First-principles data

Task: estimate the DFT (r2SCAN) result for a neutral Al_Ni center in NiCu2Al4 (I4/mmm) (28-atom supercell).
Answer: electronic density of states near the Fermi level (within about 0.4 eV) 0.242 states/eV per atom

Q: What does r2SCAN+SOC give for the (010) CaLaIrCu surface (Amm2) (10.1 Å slab)?
A: The electron work function is 3.24 eV.

Q: What does DFT (LDA) give for a Cr_Zr center in cubic perovskite BaZrO3 (1 in every 8 substituted) (remark: doubtful: it includes the strain energy of another functional's geometry)?
A: The substitution energy is 5.61 eV.

Q: What does BLYP give for Cs2KIrF6 (Fm-3m)?
A: The atomic volume is 20.3 Å3/atom.

Q: What does hybrid DFT (HSE06) give for a Se_S center (site 1 of 3) in wurtzite-stannite Cu2CdSiS4 (1 in every 16 substituted)?
A: The calculated widest gap in the density of states around EF is 2.287 eV and the calculated E_gap (HOMO-LUMO) is 2.287 eV.
When undoped Cu2CdSiS4 (wurtz-stannite, Pmn21) is measured, the band gap is 2.45 eV (300 K, indirect).

Q: What does hybrid DFT (HSE06) give for the (11-20) RbBrF2 surface (R-3m) (4.6 Å slab)?
A: The calculated energy band gap is 5.14 eV.

Q: What does hybrid DFT (HSE06) give for a neutral Ni_La center in La2NiTiO6 (R-3) (supercell size: 30 atoms, reference: pure elements) (remark: not the ground state; doubtful: it includes the strain energy of another functional's geometry)?
A: The formation enthalpy is 8.97 eV.

Q: What does DFT-PBEsol give for the (0001) surface of Co2Pt3Ni (P-3m1) (12.9 Å film)?
A: The surface energy γ is 1.50 J/m^2.

Q: What does DFT (LDA) give for the (001) Zr5S2 surface (C2/c) (9.6 Å slab)?
A: The electronic density of states near the Fermi level (within about 0.2 eV) is 1.018 states/eV per atom.

Task: estimate the DFT (LDA) result for La4PdAg3 (P4/mmm).
Answer: electronic density of states near the Fermi level (within about 0.4 eV) 1.059 states/eV per atom

Q: What does rev-vdW-DF2 give for a Nb_Zr center (site 1 of 3) in ordered Hf0.25Zr0.75S1.75Se0.25 (P3m1) (1 in every 9 substituted)?
A: The substitution energy is 2.10 eV.

Q: What does MACE-MPA-0 (machine-learned potential) give for the (001) Sc5S2 surface (C2/c) (15.5 Å slab)?
A: The surface energy γ is 1.13 J/m^2.

Q: What does DFT-PBEsol give for the (100) V5W2Cr surface (I4/mmm) (8.5 Å slab)?
A: The electron work function is 4.85 eV.

Task: estimate the PET-OMat-S (machine-learned potential) result for Zr2Nb2Fe4As3P (Pm).
Answer: compression modulus 190 GPa

Q: What does DFT (r2SCAN) give for Ca4H3F5 (P-43m) (remark: doubtful)?
A: The CBM effective mass is 4.19 mₑ.

Task: estimate the MACE-MPA-0 (machine-learned potential) result for Mn3Fe5 (Pmm2).
Answer: atomic volume 10.5 Å3/atom

Q: What does DFT (r2SCAN) give for wurtzite-stannite Li2CdGeS4?
A: The heat of formation is -1.02 eV per atom.

Q: What does DFT-PBEsol give for a Nb_U center in K2UO4 (Cmmm) (25% Nb doping)?
A: The calculated widest gap in the density of states around EF is 1.935 eV and the calculated E_gap (HOMO-LUMO) is 0.037 eV.

Task: estimate the HISS result for a (001)-oriented film of Ni2Al5 (≈10 Å thick, Al → In substitution at the outermost Al sites).
Answer: electron work function 4.61 eV

Task: estimate the optPBE-vdW result for a neutral Ca_As center in Ca3AsP2 (P-62m) (36-atom supercell) (remark: doubtful).
Answer: net spin magnetic moment per cell 0.001 Bohr magnetons and largest local spin magnetic moment μ_spin 0.000 Bohr magnetons

Task: estimate the DFT (r2SCAN) result for a Sb_Mo center in D019 MoCo3 (P63/mmc) (1 in every 6 substituted).
Answer: electronic density of states near the Fermi level (within about 0.4 eV) 0.764 states/eV per atom, spin polarization ratio near the Fermi energy -13.61 %, net spin magnetic moment per cell 10.56 Bohr magnetons and largest local spin magnetic moment μ_spin 0.821 Bohr magnetons

Q: What does DFT (r2SCAN) give for Sr2Ni2As2N (C2/m)?
A: The a-axis length is 11.60 Å, the cell length b is 3.969 Å, the c-axis length is 7.050 Å, the volumetric mass density is 5.738 g/cm3, the average nearest-neighbor distance is 2.207 Å and the angle between the a and c axes of the conventional cell is 125.5 degrees.

Task: estimate the DFT-PBEsol result for a neutral V_O center in tetragonal CsO2 (24-atom simulation cell, Cs-rich chemical potentials).
Answer: formation enthalpy 0.52 eV

Q: What does vdW-DF-cx give for Hf4CN (I-4m2)?
A: The electronic density of states near the Fermi level (within about 0.4 eV) is 0.461 states/eV per atom.